Simulation summary

Compound  System  Functional  Remark  Bader charge of C (ground state) [e]  Bader charge of C (with the core hole, counting its charge) [e]  Adsorbate's gain of Bader electrons with the core hole (which overstates the charge transfer)  Range of the initial-state C 1s shifts over the like atoms (highest less lowest) [eV]
dried amorphous SiO2, with strained, exposed Si and 1.4 free OH per nm²  C atom (bonded to 3 H and N; one of 10 alike) of intact adsorbed Ta(NMe2)5, coverage 0.69 per nm²  r²SCAN on r²SCAN+rVV10 geometries  one small patch, and a learned potential made the glass; the surface is metastable, as it has a lower form; at best metastable, as a reacted form is lower  0.30  -0.79  0.09  0.69